Calculated properties

* VO in P6_3mc, no. 186: LDA (remark: doubtful: it includes the strain energy of another functional's geometry) total energy with respect to the R-3m structure 4.60 meV per atom
* Cs2O in Pnma, no. 62: r2SCAN total energy with respect to the R-3m structure 56.46 meV per atom
* Ba2AuN in Cmcm, no. 63: PBEsol+D3(BJ) (remark: doubtful: it includes the strain energy of another functional's geometry) total energy with respect to the R-3m structure -15.28 meV per atom
* BaRh2Sn in Pmmn, no. 59: MACE-MPA-0 (machine-learned potential) total energy with respect to the R-3m structure -2.46 meV per atom
* AgBiTe2 in R-3m, no. 166, initially P-3m1: RPA@r2SCAN total energy with respect to the R-3m structure -1.51 meV per atom
* MgIn2Se4 in I-4: LDA (remark: doubtful: it includes the strain energy of another functional's geometry) total energy with respect to the R-3m structure 13.84 meV per atom
* TiSe2 in Pnma, no. 62: LDA (remark: doubtful: it includes the strain energy of another functional's geometry) total energy with respect to the R-3m structure 56.58 meV per atom
* Pt3Ag5 in P4/mmm: r2SCAN+rVV10 (remark: doubtful: it includes the strain energy of another functional's geometry) total energy with respect to the R-3m structure 46.28 meV per atom
* EuNi4Sb2 in P4_2/mnm, no. 136: HSE12s (remark: doubtful: it includes the strain energy of another functional's geometry) total energy with respect to the R-3m structure -110.1 meV per atom
* CsVCl6 in F-43m, no. 216: rev-vdW-DF2 (remark: doubtful: it includes the strain energy of another functional's geometry) total energy with respect to the R-3m structure 10.47 meV per atom